HSE06-D3(BJ) on r2SCAN+rVV10 geometries gives a bilayer of WSSe (Se-W-S from the bottom) on WSe2 in AbA AbA stacking (sites lettered from the bottom, anions in capitals, strained to a common lattice) (remark: not checked against measurements; sensitive to the layer spacing, which this method didn't relax) an E − E(AbA BcB) of 131.82 meV per unit cell.
r2SCAN+rVV10 gives a parallel bilayer of WS2 with its upper layer shifted 1/6 of the cell's long diagonal from AbA AbA stacking (at -1% biaxial strain, sites lettered from the bottom, anions in capitals, AbA BcB is at 1/3) (remark: not checked against measurements) an E − E(AbA BcB) of 39.71 meV per unit cell, an interlayer distance between facing atomic planes of 3.476 Å and a change in electrostatic potential from the bottom vacuum to the top vacuum of -8.3 mV.